* ZrCd3 intermetallic (space group Pm-3m), neutral C at an interstitial site (C_{i}), 32 atoms/cell: r2SCAN+D3(BJ)-ATM D(E) averaged from about 0.4 eV below to about 0.4 eV above EF 0.605 states/eV per atom
* Sc5Co2Au intermetallic (space group Fmmm), neutral Co-site vacancy (V_{Co}) (site 2 of 2), 32 atoms/cell: HISS D(E) averaged from about 0.4 eV below to about 0.4 eV above EF 0.617 states/eV per atom
* palladium tin selenide (Pd5SnSe) (space group P4/mmm), neutral Se-on-Pd antisite (Se_{Pd}) (12-fold site), 28 atoms/cell: r2SCAN+rVV10 D(E) averaged from about 0.4 eV below to about 0.4 eV above EF 0.511 states/eV per atom
* titanium palladium nitride (Ti2PdN) (space group R-3m), neutral Ti-on-Pd antisite (Ti_{Pd}), 28 atoms/cell: GGA-PBEsol (remark: doubtful: the average over energy may be far from the value at the Fermi level itself, and can even change the other way) D(E) averaged from about 0.4 eV below to about 0.4 eV above EF 0.697 states/eV per atom
* TiPt8 intermetallic (space group I4/mmm), substitutional Li impurity at the Pt site (Li_{Pt}) (next to 11 Pt and 1 Ti), 6.25% Li substitution: MS-PBEl D(E) averaged from about 0.4 eV below to about 0.4 eV above EF 0.723 states/eV per atom
* hafnium tantalum niobium carbide (Hf2Ta3Nb2C7) (space group R-3m), substitutional Mn impurity at the Nb site (Mn_{Nb}), 16.7% Mn substitution: GGA-PBEsol D(E) averaged from about 0.4 eV below to about 0.4 eV above EF 0.308 states/eV per atom, spin polarisation of the electronic states near the Fermi level 0.48 %, net spin magnetization integrated over the cell 2.384 Bohr magnetons, maximum site-projected spin moment 2.180 Bohr magnetons
* ScZrCu4Ga2 (space group P-6m2): GGA-PBEsol D(E) averaged from about 0.4 eV below to about 0.4 eV above EF 0.449 states/eV per atom
* La3Ag3In (space group P-1): r2SCAN meta-GGA D(E) averaged from about 0.4 eV below to about 0.4 eV above EF 0.995 states/eV per atom
* Hf2 Nb2 S7 Te1 (space group Cm), substitutional As impurity at the S site (As_{S}) (site 2 of 7), sublattice concentration 1/14: r2SCAN+D3(BJ)-ATM+SOC D(E) averaged from about 0.4 eV below to about 0.4 eV above EF 0.416 states/eV per atom
* LaAu7Zn5 intermetallic (space group C2), neutral Au-site vacancy (V_{Au}) (next to 6 Au, 2 La and 4 Zn), 26 atoms/cell: r2SCAN meta-GGA D(E) averaged from about 0.4 eV below to about 0.4 eV above EF 0.348 states/eV per atom
* C2 N3 Nb3 V2 (space group P3m1), neutral vanadium-on-Nb antisite (site 3 of 3), 40 atoms/cell: vdW-DF-cx D(E) averaged from about 0.4 eV below to about 0.4 eV above EF 0.560 states/eV per atom
* YAu2 intermetallic (space group I4/mmm), substitutional In impurity at the Au site (In_{Au}), sublattice concentration 1/18: r2SCAN+D3(BJ)+SOC D(E) averaged from about 0.4 eV below to about 0.4 eV above EF 0.338 states/eV per atom
* As1 Cu3 S4 (space group P-43m), substitutional Mo impurity at the As site (Mo_{As}), sublattice concentration 1/4: r2SCAN+SOC D(E) averaged from about 0.4 eV below to about 0.4 eV above EF 0.296 states/eV per atom
* Nb2 Pd1 Se2 Te4 (space group Cm): r2SCAN-L D(E) averaged from about 0.4 eV below to about 0.4 eV above EF 0.275 states/eV per atom
* VCo5 intermetallic (space group C2/m): GGA-PBEsol (remark: doubtful) D(E) averaged from about 0.4 eV below to about 0.4 eV above EF 1.285 states/eV per atom, spin polarisation of the electronic states near the Fermi level -34.80 %, maximum site-projected spin moment 1.235 Bohr magnetons
* Ta3W3C2N4 (space group P3m1): r2SCAN+D3(BJ)+SOC D(E) averaged from about 0.4 eV below to about 0.4 eV above EF 0.169 states/eV per atom